Formula, Symmetry, System, Theory, Remark, Result
ruthenium cobalt nickel silicide RuCoNi2Si8, R-3m, biaxially strained by +1.2% in the (11-20) plane, PBE, -, lattice constant c 38.77 Å; ρ_calc 5.032 g/cm3; mean nearest-neighbour distance 2.354 Å; distance from silicon to the closest atom in its first coordination shell 2.314 Å; longest Si–neighbour distance in the first coordination sphere 3.016 Å; (11-20) out-of-plane strain -1.191 %
hafnium zirconium titanium oxide HfZr2TiO8, I-4, biaxially strained by +0.5% in the (110) plane, PBE, -, lattice constant c 10.59 Å; ρ_calc 6.590 g/cm3; mean nearest-neighbour distance 1.981 Å; distance from titanium to the closest atom in its first coordination shell 1.856 Å; longest Ti–neighbour distance in the first coordination sphere 1.870 Å; (110) out-of-plane strain -0.726 %
TaNbCN, R3m, +2% biaxial strain in the (10-10) plane, PBEsol, -, lattice constant c 15.68 Å; ρ_calc 11.19 g/cm3; mean nearest-neighbour distance 2.179 Å; distance from niobium to the closest atom in its first coordination shell 2.167 Å; longest Nb–neighbour distance in the first coordination sphere 2.340 Å; (10-10) out-of-plane strain -1.318 %
Ru4GeSi3, R3, +1.5% biaxial strain in the (11-20) plane, PBE, -, lattice constant c 8.473 Å; ρ_calc 8.386 g/cm3; mean nearest-neighbour distance 2.412 Å; distance from germanium to the closest atom in its first coordination shell 2.460 Å; longest Ge–neighbour distance in the first coordination sphere 3.028 Å; (11-20) out-of-plane strain -1.017 %
L1₀-ordered AgAu, -, uniaxially strained by +1.5% along [100], PBE, -, lattice constant c 4.168 Å; ρ_calc 14.16 g/cm3; mean nearest-neighbour distance 2.903 Å; distance from gold to the closest atom in its first coordination shell 2.903 Å; longest Au–neighbour distance in the first coordination sphere 2.953 Å; average transverse strain -0.607 %
AuCuClI, Pmm2, -, PBE+D3(BJ), doubtful, lattice constant c 6.071 Å
tin germanide SnGe3, P-4m2, biaxially strained by +2% in the (100) plane, PBE, -, lattice constant c 6.132 Å; ρ_calc 5.037 g/cm3; mean nearest-neighbour distance 2.588 Å; distance from tin to the closest atom in its first coordination shell 2.677 Å; longest Sn–neighbour distance in the first coordination sphere 2.693 Å; (100) out-of-plane strain -0.986 %
W2Zr2S5Se3, P3m1, -, PBE+D3(BJ), doubtful, lattice constant c 24.53 Å
magnesium zinc oxide MgZn2O3, P3m1, biaxially strained by -1.5% in the (10-10) plane, PBEsol, -, lattice constant c 15.29 Å; ρ_calc 4.803 g/cm3; mean nearest-neighbour distance 1.964 Å; distance from oxygen to the closest atom in its first coordination shell 1.952 Å; longest O–neighbour distance in the first coordination sphere 1.984 Å; (10-10) out-of-plane strain 1.663 %
barium strontium iridium oxide BaSrIrO4, I4mm, uniaxially strained by -1.5% along [100], PBE, -, lattice constant c 13.19 Å; ρ_calc 7.580 g/cm3; mean nearest-neighbour distance 2.189 Å; distance from barium to the closest atom in its first coordination shell 2.572 Å; longest Ba–neighbour distance in the first coordination sphere 2.939 Å; average transverse strain 0.734 %
Ta6CN2, P312, biaxially strained by -1.6% in the (10-10) plane, r2SCAN, -, lattice constant c 4.843 Å; ρ_calc 15.74 g/cm3; mean nearest-neighbour distance 2.132 Å; distance from carbon to the closest atom in its first coordination shell 2.137 Å; longest C–neighbour distance in the first coordination sphere 2.168 Å; (10-10) out-of-plane strain 1.218 %
Rb2O6IBr, R3m, biaxially strained by +0.5% in the (10-10) plane, r2SCAN, -, lattice constant c 16.13 Å; ρ_calc 4.227 g/cm3; mean nearest-neighbour distance 2.005 Å; distance from iodine to the closest atom in its first coordination shell 1.809 Å; longest I–neighbour distance in the first coordination sphere 1.809 Å